Calculated properties

1. Rb4AuI2Cl (P2/m): r²SCAN+rVV10 electron density of states mass 2.0 m_e, effective density of conduction states at 300 K 7.3e+19 per cm³, distance to the next conduction band 0.66 eV, hole mass 4.4 m_e, hole density of states mass 5.6 m_e, effective density of valence states at 300 K 3.3e+20 per cm³
2. vanadium(III) orthophosphate (No. 62): r²SCAN+U electron density of states mass 26 m_e, effective density of conduction states at 300 K 3.4e+21 per cm³, distance to the next conduction band of its spin 0.00 eV, hole mass 41 m_e, hole density of states mass 23 m_e, effective density of valence states at 300 K 2.9e+21 per cm³